Simulation summary

- Sc at the Σ5 symmetric tilt grain boundary with [001] tilt axis and (210) GB plane in bcc Mo, lowest-energy site, one solute atom per 0.89 nm²: r²SCAN d_min(Sc-Mo) at the Sc solute 2.84 Å, Bader charge on the Sc solute atom 1.47 e, Voronoi atomic volume of segregated Sc 19.2 Å^3